Relaxed structures from a DFT study of Sc on Si's site next to Si on C's site in SiC (P63mc)

They can include metastable forms and reference structures, such as a clean host or a free molecule. Learned potentials proposed many of the starting structures, and made any amorphous part.

A periodic cell (C199ScSi200, charge +1), relaxed in DD-r2SCAN (15.1% exact exchange):
400
Lattice="15.3472 0 0 -7.6736 13.291 0 0 0 20.0951" pbc="T T T"
Si 9.211 0.003 0
Si 12.276 0.003 -0.001
Si -1.536 2.66 -0.001
Si 7.675 2.66 -0.001
Si 10.743 2.66 -0.001
Si 9.207 5.315 -0.002
Si 12.277 5.315 -0.002
Si 3.07 10.634 -0.002
C 3.068 0.003 1.876
C 6.143 0.003 1.878
C 9.211 0.003 1.882
C 12.277 0.002 1.882
C 15.344 0.002 1.88
C -1.536 2.66 1.883
C 1.533 2.659 1.882
C 4.604 2.659 1.882
C 7.675 2.66 1.883
C 10.743 2.66 1.884
C -3.07 5.317 1.883
C -0.001 5.316 1.882
C 3.068 5.316 1.88
C 6.137 5.315 1.881
C 9.207 5.316 1.882
C -1.533 7.97 1.874
C 1.535 7.974 1.88
C 4.601 7.973 1.88
C 7.67 7.969 1.874
C 10.742 7.972 1.877
C -3.065 10.634 1.876
C 0.008 10.635 1.872
C 3.07 10.634 1.881
C 6.133 10.634 1.873
C 9.204 10.633 1.877
Si -0.003 1.774 2.508
Si 3.068 1.775 2.503
Si 6.141 1.775 2.507
Si 9.209 1.774 2.51
Si 12.277 1.774 2.51
Si -1.536 4.431 2.51
Si 1.533 4.432 2.508
Si 4.602 4.431 2.507
Si 7.672 4.431 2.509
Si 10.742 4.431 2.51
Si -3.069 7.088 2.502
Si 0.002 7.087 2.504
Si 3.068 7.087 2.507
Si 6.134 7.085 2.503
Si 9.205 7.088 2.502
Si -4.604 9.745 2.488
Si -1.521 9.743 2.482
Si 1.539 9.746 2.504
Si 4.602 9.745 2.504
Si 7.662 9.741 2.486
Si -6.141 12.409 2.496
Si -3.068 12.413 2.492
Si 0.005 12.406 2.502
Si 3.07 12.406 2.508
Si 6.135 12.404 2.503
C -0.004 1.773 4.398
C 3.067 1.779 4.396
C 6.141 1.776 4.397
C 9.209 1.775 4.402
C 12.277 1.774 4.402
C -1.537 4.433 4.402
C 1.531 4.434 4.397
C 4.6 4.432 4.395
C 7.672 4.433 4.4
C 10.741 4.434 4.402
C -3.069 7.093 4.397
C 0.002 7.088 4.397
C 3.067 7.087 4.398
C 6.13 7.084 4.393
C 9.204 7.091 4.395
C -4.602 9.749 4.377
C -1.508 9.738 4.361
C 1.542 9.745 4.394
C 4.601 9.743 4.395
C 7.652 9.734 4.367
C -6.141 12.408 4.389
C -3.066 12.415 4.383
C 0.007 12.405 4.391
C 3.071 12.405 4.398
C 6.134 12.402 4.393
Si -3.033 10.628 4.933
Si 9.178 10.619 4.949
Si 3.069 0.014 4.996
Si 6.151 0.004 5.005
Si 9.214 0.003 5.017
Si 12.277 0.001 5.018
Si 15.338 0 5.009
Si -1.537 2.66 5.022
Si 1.529 2.665 5.015
Si 4.605 2.664 5.014
Si 7.675 2.662 5.02
Si 10.743 2.661 5.021
Si -3.071 5.319 5.017
Si -0.002 5.318 5.019
Si 3.066 5.316 5.019
Si 6.133 5.315 5.017
Si 9.205 5.318 5.018
Si -1.528 7.976 4.999
Si 1.536 7.975 5.016
Si 4.599 7.972 5.016
Si 7.66 7.969 5.001
Si 10.738 7.977 4.998
Si 0.014 10.634 5.003
Si 3.073 10.633 5.015
Si 6.131 10.63 5.008
C -3 10.624 6.793
C 9.16 10.611 6.815
C 3.07 0.019 6.924
C 6.161 0.002 6.887
C 9.218 0.004 6.903
C 12.277 0.001 6.903
C -1.537 2.663 6.907
C 1.529 2.67 6.891
C 4.603 2.666 6.891
C 7.675 2.665 6.906
C 10.744 2.666 6.907
C -3.073 5.328 6.906
C -0.007 5.326 6.907
C 3.064 5.316 6.904
C 6.131 5.316 6.902
C 9.205 5.325 6.906
C -4.612 7.986 6.897
C -1.528 7.983 6.897
C 1.534 7.977 6.904
C 4.596 7.971 6.902
C 7.651 7.965 6.891
C 0.021 10.635 6.894
C 3.076 10.631 6.9
C 6.133 10.628 6.898
C 7.659 13.285 6.889
Si -4.595 11.483 7.226
Si -3.061 8.873 7.45
Si 1.485 0.912 7.533
Si 4.655 0.91 7.532
Si 7.693 0.896 7.534
Si 10.749 0.893 7.535
Si 13.804 0.89 7.536
Si 3.066 3.542 7.533
Si 6.137 3.548 7.538
Si -0.005 3.554 7.538
Si 9.21 3.551 7.534
Si 12.277 3.552 7.535
Si -1.539 6.213 7.527
Si 1.532 6.204 7.533
Si 4.597 6.199 7.534
Si 7.66 6.196 7.53
Si 10.738 6.207 7.527
Si 9.169 8.847 7.49
Si 0.009 8.87 7.523
Si 3.068 8.862 7.531
Si 6.122 8.858 7.528
Si -1.496 11.532 7.506
Si 1.557 11.526 7.529
Si 4.604 11.522 7.53
Si 7.66 11.52 7.512
Si -4.469 10.553 9.232
C 4.755 0.946 9.37
C 7.735 0.912 9.425
C 10.755 0.903 9.425
C 13.778 0.897 9.427
C 1.392 0.956 9.367
C 3.066 3.537 9.421
C -0.02 3.584 9.426
C 6.145 3.56 9.427
C 9.216 3.561 9.425
C 12.276 3.566 9.425
C 1.528 6.209 9.424
C 4.594 6.2 9.425
C 7.656 6.191 9.423
C 10.736 6.214 9.423
C -1.565 6.26 9.424
C 9.143 8.812 9.419
C -0.007 8.883 9.422
C 3.06 8.863 9.425
C 6.114 8.859 9.424
C -3.195 9.005 9.387
C 1.596 11.533 9.422
C 4.601 11.526 9.423
C 7.618 11.532 9.42
C -1.357 11.576 9.414
Sc -4.595 13.051 9.873
Si 15.314 0.034 10.048
Si 6.208 0.065 10.049
Si -1.54 2.672 10.046
Si 1.517 2.66 10.04
Si 4.613 2.652 10.042
Si 7.684 2.678 10.047
Si 10.747 2.672 10.048
Si -0.012 5.342 10.05
Si 3.062 5.307 10.046
Si 9.242 0.016 10.052
Si 12.269 0.01 10.052
Si -3.077 5.329 10.052
Si 6.125 5.31 10.05
Si 9.196 5.319 10.05
Si 7.611 7.936 10.056
Si 10.684 7.943 10.078
Si -1.523 8.013 10.066
Si 1.534 7.971 10.051
Si 4.584 7.965 10.05
Si 0.109 10.649 10.057
Si 3.092 10.633 10.052
Si 6.096 10.63 10.054
Si 8.946 10.543 10.218
Si -2.675 10.736 10.3
C 6.154 0.005 11.94
C 9.219 0.004 11.935
C 12.277 0.001 11.935
C 4.602 2.648 11.929
C -1.538 2.663 11.931
C 1.531 2.652 11.927
C 7.677 2.664 11.931
C 10.744 2.666 11.931
C -3.073 5.328 11.932
C -0.007 5.323 11.931
C 3.063 5.311 11.929
C 6.13 5.312 11.934
C 9.205 5.324 11.932
C -4.61 7.987 11.939
C -1.544 7.995 11.936
C 1.531 7.976 11.933
C 4.596 7.97 11.935
C 7.657 7.969 11.941
C 0.023 10.635 11.945
C 3.076 10.633 11.935
C 6.131 10.628 11.941
C 7.667 13.288 11.937
C 9.16 10.613 12.037
C -4.602 13.256 12.034
C -2.999 10.634 12.076
Si 3.066 1.745 12.555
Si -0.002 1.773 12.562
Si 6.141 1.78 12.565
Si 9.211 1.778 12.563
Si 12.278 1.775 12.562
Si -1.538 4.432 12.562
Si 1.531 4.421 12.558
Si 4.596 4.418 12.56
Si 7.668 4.432 12.564
Si 10.74 4.434 12.563
Si -3.072 7.091 12.573
Si 0.003 7.085 12.564
Si 3.065 7.079 12.563
Si 6.123 7.076 12.571
Si 9.193 7.087 12.574
Si -1.479 9.736 12.647
Si 1.553 9.745 12.575
Si 4.598 9.741 12.571
Si 7.632 9.725 12.626
Si -4.603 9.75 12.595
Si -6.142 12.419 12.603
Si -3.062 12.443 12.626
Si 0.015 12.415 12.575
Si 3.075 12.407 12.569
Si 6.135 12.407 12.57
C -1.538 4.432 14.45
C 1.53 4.429 14.448
C -0.003 1.771 14.453
C 3.067 1.778 14.458
C 6.141 1.774 14.455
C 9.209 1.774 14.452
C 12.277 1.773 14.451
C 4.601 4.427 14.45
C 7.673 4.432 14.452
C 10.742 4.434 14.451
C -3.069 7.094 14.456
C -0.002 7.088 14.451
C 3.066 7.085 14.451
C 6.133 7.083 14.457
C 9.205 7.093 14.458
C -1.51 9.738 14.504
C 1.542 9.745 14.459
C 4.602 9.743 14.458
C 7.656 9.735 14.491
C -4.6 9.751 14.47
C -6.152 12.4 14.486
C -3.053 12.409 14.499
C 0.006 12.405 14.462
C 3.071 12.404 14.456
C 6.135 12.401 14.458
Si 3.067 0.006 15.083
Si 6.15 0.006 15.093
Si 9.213 0.004 15.078
Si 12.277 0.002 15.076
Si 15.34 0.001 15.086
Si -1.535 2.658 15.073
Si 1.535 2.657 15.073
Si 4.6 2.657 15.075
Si 7.674 2.66 15.074
Si 10.743 2.66 15.073
Si -3.071 5.316 15.075
Si -0.001 5.313 15.072
Si 3.066 5.312 15.071
Si 6.133 5.311 15.074
Si 9.206 5.316 15.076
Si -4.605 7.976 15.084
Si -1.529 7.966 15.096
Si 1.536 7.972 15.076
Si 4.599 7.971 15.077
Si 7.664 7.965 15.092
Si -3.058 10.636 15.098
Si 0.018 10.637 15.098
Si 3.073 10.634 15.08
Si 6.128 10.633 15.091
Si 9.2 10.632 15.093
C 3.068 0.001 16.966
C 6.146 0.004 16.97
C 9.211 0.003 16.959
C 12.277 0.002 16.958
C 15.342 0.002 16.965
C -1.536 2.659 16.956
C 1.532 2.658 16.957
C 4.604 2.658 16.958
C 7.675 2.66 16.957
C 10.743 2.66 16.956
C -3.07 5.317 16.956
C -0.001 5.315 16.954
C 3.068 5.314 16.955
C 6.137 5.314 16.957
C 9.208 5.316 16.957
C -4.605 7.974 16.962
C -1.534 7.969 16.969
C 1.534 7.973 16.957
C 4.602 7.973 16.958
C 7.671 7.969 16.967
C -3.067 10.631 16.971
C 0.007 10.636 16.971
C 3.07 10.634 16.96
C 6.134 10.634 16.967
C 9.207 10.629 16.969
Si 1.533 0.888 17.587
Si 4.604 0.887 17.588
Si 7.678 0.89 17.59
Si 10.744 0.889 17.586
Si 13.81 0.889 17.588
Si -0.001 3.543 17.584
Si 3.068 3.542 17.584
Si 6.138 3.542 17.585
Si 9.209 3.544 17.585
Si 12.277 3.544 17.584
Si -1.535 6.197 17.588
Si 1.534 6.2 17.584
Si 4.602 6.2 17.584
Si 7.671 6.197 17.588
Si 10.742 6.2 17.586
Si -3.069 8.858 17.592
Si 0.003 8.86 17.589
Si 3.069 8.861 17.586
Si 6.135 8.859 17.588
Si 9.206 8.858 17.591
Si -4.605 11.52 17.59
Si -1.531 11.522 17.592
Si 1.54 11.524 17.591
Si 4.602 11.522 17.589
Si 7.671 11.521 17.59
C 1.533 0.887 19.475
C 4.605 0.887 19.476
C 7.677 0.889 19.477
C 10.744 0.889 19.474
C 13.81 0.888 19.476
C -0.001 3.544 19.474
C 3.069 3.544 19.474
C 6.139 3.543 19.474
C 9.209 3.545 19.474
C 12.277 3.545 19.474
C -1.535 6.199 19.474
C 1.533 6.202 19.473
C 4.603 6.201 19.473
C 7.672 6.198 19.474
C 10.742 6.201 19.473
C -3.07 8.859 19.477
C 0.001 8.86 19.475
C 3.068 8.861 19.474
C 6.136 8.86 19.474
C 9.207 8.858 19.476
C -4.605 11.519 19.476
C -1.532 11.52 19.477
C 1.539 11.523 19.475
C 4.602 11.522 19.475
C 7.671 11.52 19.475
Si -0.002 0.002 20.092
Si 3.068 0.002 20.089
Si 6.142 0.003 20.091
Si 1.533 2.659 20.093
Si 4.604 2.659 20.092
Si 0 5.315 20.093
Si 3.068 5.315 20.092
Si 6.137 5.314 20.092
Si -1.534 7.97 20.088
Si 1.535 7.973 20.092
Si 4.602 7.973 20.092
Si 7.671 7.97 20.088
Si 10.742 7.972 20.09
Si -3.068 10.634 20.089
Si 0.005 10.635 20.088
Si 6.135 10.634 20.089
Si 9.206 10.633 20.089

A periodic cell (C199ScSi200, net moment 1 μB), relaxed in DD-r2SCAN (15.1% exact exchange):
400
Lattice="15.3472 0 0 -7.6736 13.291 0 0 0 20.0951" pbc="T T T"
Si -0.001 0 -0.002
Si 6.139 0.002 0.001
Si 9.208 0.002 0
Si -1.534 2.659 -0.001
Si 1.533 2.659 -0.001
Si 4.605 2.658 0.001
Si 7.673 2.659 0
Si 10.741 2.658 0
Si -3.069 5.317 0.001
Si 0 5.317 0
Si 3.068 5.317 0.001
Si 6.139 5.316 0
Si 9.207 5.316 0.001
Si -4.604 7.976 -0.001
Si -1.535 7.975 0
Si 1.534 7.975 0
Si 4.603 7.975 -0.001
Si -6.14 10.633 -0.002
Si -3.07 10.632 -0.001
Si 0 10.632 0.001
Si 3.069 10.632 -0.001
Si 6.138 10.633 -0.002
C -0.001 0 1.881
C 3.067 -0.001 1.878
C 6.138 0.003 1.886
C 9.208 0.003 1.886
C 12.279 -0.001 1.878
C -1.534 2.659 1.881
C 1.533 2.659 1.881
C 4.606 2.658 1.887
C 7.673 2.659 1.887
C 10.74 2.658 1.886
C -3.069 5.317 1.883
C 0 5.317 1.883
C 3.068 5.317 1.883
C 6.14 5.316 1.887
C 9.206 5.316 1.887
C -4.604 7.976 1.881
C -1.535 7.975 1.883
C 1.534 7.975 1.883
C 4.603 7.976 1.881
C 7.673 7.977 1.878
C -6.14 10.634 1.881
C -3.07 10.632 1.881
C -0.001 10.632 1.883
C 3.069 10.632 1.881
C 6.139 10.633 1.881
Si -0.001 1.771 2.509
Si 3.066 1.77 2.506
Si 6.142 1.775 2.519
Si 9.204 1.775 2.519
Si 12.28 1.77 2.506
Si -1.535 4.431 2.511
Si 1.534 4.431 2.511
Si 4.602 4.432 2.51
Si 7.673 4.426 2.519
Si 10.744 4.432 2.51
Si -3.07 7.089 2.511
Si 0 7.089 2.512
Si 3.069 7.089 2.511
Si 6.139 7.093 2.506
Si 9.207 7.093 2.506
Si -4.606 9.748 2.509
Si -1.536 9.747 2.511
Si 1.535 9.747 2.511
Si 4.605 9.748 2.509
Si 7.673 9.748 2.509
Si -6.14 12.405 2.509
Si -3.073 12.404 2.506
Si -0.001 12.403 2.51
Si 3.072 12.404 2.506
Si 6.139 12.405 2.509
C -0.001 1.77 4.396
C 3.062 1.768 4.39
C 6.142 1.775 4.42
C 9.204 1.775 4.42
C 12.284 1.768 4.39
C -1.535 4.43 4.4
C 1.534 4.43 4.4
C 4.601 4.432 4.398
C 7.673 4.426 4.42
C 10.745 4.432 4.398
C -3.07 7.09 4.4
C -0.001 7.089 4.401
C 3.069 7.09 4.4
C 6.139 7.097 4.39
C 9.207 7.097 4.39
C -4.607 9.748 4.396
C -1.536 9.747 4.4
C 1.535 9.747 4.4
C 4.606 9.748 4.396
C 7.673 9.749 4.398
C -6.141 12.404 4.398
C -3.077 12.402 4.39
C -0.001 12.403 4.398
C 3.076 12.402 4.39
C 6.14 12.404 4.398
Si -0.001 -0.001 5.02
Si -1.532 2.656 5.018
Si 1.531 2.656 5.018
Si 4.589 2.656 5.008
Si 10.757 2.656 5.008
Si -3.068 5.318 5.023
Si 0 5.317 5.022
Si 3.067 5.318 5.023
Si 6.133 5.331 5.008
Si 9.213 5.331 5.008
Si -4.605 7.979 5.018
Si -1.535 7.975 5.022
Si 1.534 7.975 5.022
Si 4.604 7.979 5.018
Si 7.673 7.979 5.018
Si -6.14 10.634 5.02
Si -3.074 10.631 5.018
Si -0.001 10.631 5.023
Si 3.072 10.631 5.018
Si 6.139 10.634 5.02
Si -4.608 13.289 5.018
Si -1.545 13.28 5.008
Si 1.544 13.28 5.008
Si 4.607 13.289 5.018
Si 7.673 2.659 5.065
C 10.78 2.65 6.879
C -1.526 2.655 6.898
C 1.525 2.655 6.898
C 4.566 2.65 6.879
C -3.067 5.319 6.907
C -0.001 5.317 6.905
C 3.066 5.319 6.907
C 6.127 5.354 6.879
C 9.219 5.354 6.879
C -4.603 7.985 6.898
C -1.535 7.975 6.905
C 1.534 7.975 6.905
C 4.602 7.985 6.898
C 7.673 7.98 6.903
C -6.141 10.634 6.904
C -3.078 10.627 6.898
C -0.001 10.63 6.907
C 3.077 10.627 6.898
C 6.14 10.634 6.904
C -7.674 13.289 6.904
C -4.609 13.289 6.903
C -1.562 13.263 6.879
C 1.56 13.263 6.879
C 4.608 13.289 6.903
C 7.673 2.659 7.023
Si 7.673 0.741 7.509
Si 1.531 0.885 7.534
Si 4.597 0.883 7.531
Si 10.749 0.882 7.531
Si 13.815 0.885 7.534
Si 0 3.544 7.533
Si 3.042 3.545 7.538
Si 12.304 3.545 7.538
Si 6.012 3.618 7.509
Si 9.334 3.618 7.509
Si -1.532 6.205 7.536
Si 1.531 6.205 7.536
Si 4.59 6.226 7.538
Si 7.673 6.211 7.531
Si 10.756 6.226 7.538
Si -3.071 8.862 7.533
Si -0.001 8.858 7.536
Si 3.07 8.862 7.533
Si 6.138 8.865 7.534
Si 9.208 8.865 7.534
Si -4.608 11.517 7.534
Si -1.548 11.496 7.538
Si 1.547 11.496 7.538
Si 4.606 11.517 7.534
Si 7.673 11.519 7.535
Sc 7.673 2.659 9.313
C 7.673 0.589 9.358
C 1.529 0.884 9.425
C 4.604 0.887 9.423
C 10.742 0.887 9.423
C 13.817 0.884 9.425
C 0 3.548 9.42
C 3.008 3.545 9.423
C 12.338 3.544 9.423
C 5.881 3.693 9.358
C 9.465 3.693 9.358
C -1.529 6.207 9.424
C 1.528 6.207 9.424
C 7.673 6.203 9.423
C 4.573 6.256 9.423
C 10.773 6.256 9.423
C -3.067 8.86 9.42
C -0.001 8.854 9.424
C 3.066 8.86 9.42
C 6.138 8.866 9.425
C 9.208 8.866 9.425
C -4.609 11.516 9.425
C -1.566 11.466 9.423
C 1.565 11.466 9.423
C 4.608 11.516 9.425
C 7.673 11.519 9.426
Si -1.51 2.658 10.047
Si 1.509 2.658 10.047
Si 4.541 2.674 10.041
Si 10.805 2.674 10.041
Si -3.06 5.322 10.041
Si -0.001 5.318 10.044
Si 3.059 5.322 10.041
Si 6.094 5.363 10.041
Si 9.252 5.363 10.041
Si -4.593 7.998 10.047
Si -1.535 7.975 10.044
Si 1.533 7.975 10.044
Si 4.591 7.997 10.047
Si 7.673 7.98 10.046
Si -3.083 10.612 10.047
Si -0.001 10.622 10.041
Si 3.082 10.612 10.047
Si 6.141 10.635 10.048
Si 9.205 10.635 10.048
Si -1.554 13.23 10.041
Si 1.552 13.23 10.041
Si -4.609 13.289 10.046
Si 4.608 13.289 10.046
Si 7.673 13.288 10.048
Si 7.673 2.659 11.828
C -0.001 -0.001 11.934
C -1.506 2.659 11.933
C 1.505 2.659 11.933
C 4.507 2.661 11.931
C 10.839 2.661 11.931
C -3.062 5.321 11.93
C 0 5.319 11.93
C 3.061 5.321 11.93
C 6.088 5.399 11.931
C 9.258 5.399 11.931
C -4.59 8 11.933
C -1.533 7.974 11.93
C 1.532 7.974 11.93
C 4.589 8 11.933
C 7.673 7.988 11.934
C -6.141 10.634 11.934
C -3.084 10.608 11.933
C -0.001 10.625 11.93
C 3.083 10.608 11.933
C 6.14 10.634 11.934
C -1.581 13.207 11.931
C 1.58 13.207 11.931
C -4.616 13.285 11.934
C 4.615 13.285 11.934
Si 5.917 1.645 12.593
Si 9.429 1.645 12.593
Si 0 1.77 12.567
Si 3.013 1.771 12.563
Si 12.333 1.771 12.563
Si -1.529 4.431 12.558
Si 1.528 4.431 12.558
Si 4.591 4.438 12.564
Si 10.755 4.438 12.564
Si 7.673 4.686 12.593
Si -3.066 7.094 12.558
Si 0 7.089 12.557
Si 3.065 7.094 12.558
Si 6.111 7.138 12.563
Si 9.235 7.138 12.563
Si -4.607 9.748 12.567
Si -1.538 9.742 12.558
Si 1.537 9.742 12.558
Si 4.606 9.748 12.567
Si 7.673 9.755 12.561
Si -6.146 12.402 12.561
Si -3.099 12.358 12.563
Si -0.001 12.391 12.564
Si 3.098 12.358 12.563
Si 6.145 12.402 12.561
C 0 7.089 14.449
C 0 1.771 14.457
C 3.056 1.77 14.455
C 6.107 1.755 14.472
C 9.239 1.755 14.472
C 12.29 1.77 14.455
C -1.534 4.43 14.451
C 1.533 4.43 14.451
C 4.604 4.431 14.456
C 10.742 4.431 14.456
C 7.673 4.467 14.472
C -3.07 7.09 14.451
C 3.069 7.09 14.451
C 6.134 7.101 14.455
C 9.212 7.101 14.455
C -4.606 9.748 14.457
C -1.536 9.747 14.451
C 1.535 9.747 14.451
C 4.605 9.748 14.457
C 7.673 9.75 14.453
C -6.142 12.404 14.453
C -3.079 12.396 14.455
C -0.001 12.405 14.456
C 3.078 12.396 14.455
C 6.141 12.404 14.453
Si 7.673 2.659 15.035
Si -0.001 -0.001 15.075
Si -1.53 2.659 15.077
Si 1.529 2.659 15.077
Si 4.586 2.66 15.084
Si 10.76 2.659 15.084
Si -3.067 5.318 15.072
Si -0.001 5.318 15.071
Si 3.066 5.318 15.072
Si 6.129 5.332 15.084
Si 9.217 5.332 15.084
Si -4.601 7.979 15.077
Si -1.534 7.975 15.071
Si 1.533 7.975 15.071
Si 4.6 7.979 15.077
Si 7.673 7.981 15.075
Si -6.14 10.634 15.075
Si -3.072 10.628 15.077
Si 0 10.63 15.072
Si 3.071 10.628 15.077
Si 6.139 10.634 15.075
Si -4.61 13.288 15.075
Si -1.543 13.276 15.084
Si 1.542 13.276 15.084
Si 4.609 13.288 15.075
C 7.673 2.659 16.934
C -0.001 0 16.958
C 3.068 0 16.958
C 12.278 0 16.958
C -1.534 2.66 16.96
C 1.533 2.66 16.96
C 4.599 2.66 16.964
C 10.747 2.66 16.963
C -3.069 5.317 16.958
C 0 5.317 16.956
C 3.068 5.317 16.958
C 6.135 5.32 16.964
C 9.211 5.32 16.963
C -4.603 7.975 16.96
C -1.535 7.975 16.956
C 1.534 7.975 16.956
C 4.602 7.975 16.96
C 7.673 7.976 16.958
C -6.14 10.633 16.958
C -3.069 10.631 16.96
C 0 10.632 16.958
C 3.068 10.631 16.96
C 6.139 10.633 16.958
C -1.537 13.287 16.963
C 1.536 13.287 16.963
Si 1.533 0.887 17.585
Si 4.602 0.885 17.587
Si 7.673 0.888 17.58
Si 10.744 0.885 17.587
Si 13.813 0.887 17.585
Si 0 3.546 17.587
Si 3.066 3.547 17.589
Si 6.139 3.544 17.58
Si 9.207 3.544 17.58
Si 12.28 3.547 17.589
Si -1.534 6.203 17.585
Si 1.533 6.203 17.585
Si 4.6 6.204 17.589
Si 7.673 6.205 17.587
Si 10.746 6.204 17.59
Si -3.068 8.86 17.587
Si 0 8.86 17.585
Si 3.067 8.86 17.587
Si 6.137 8.862 17.585
Si 9.209 8.862 17.585
Si -4.605 11.518 17.585
Si -1.535 11.516 17.59
Si 1.534 11.516 17.589
Si 4.604 11.518 17.585
Si 7.673 11.519 17.585
C 1.534 0.887 19.474
C 4.603 0.886 19.476
C 7.673 0.888 19.472
C 10.743 0.886 19.476
C 13.812 0.887 19.474
C -0.001 3.546 19.475
C 3.069 3.545 19.478
C 6.14 3.544 19.472
C 9.206 3.544 19.472
C 12.277 3.545 19.478
C -1.535 6.203 19.474
C 1.534 6.203 19.474
C 4.603 6.202 19.478
C 7.673 6.203 19.476
C 10.743 6.202 19.478
C -3.069 8.86 19.475
C 0 8.861 19.474
C 3.068 8.86 19.475
C 6.138 8.861 19.474
C 9.208 8.861 19.474
C -4.604 11.519 19.474
C -1.535 11.519 19.478
C 1.534 11.519 19.478
C 4.603 11.519 19.474
C 7.673 11.519 19.474
Si 3.068 0 20.093
Si 12.278 0 20.093
Si 7.673 7.976 20.093
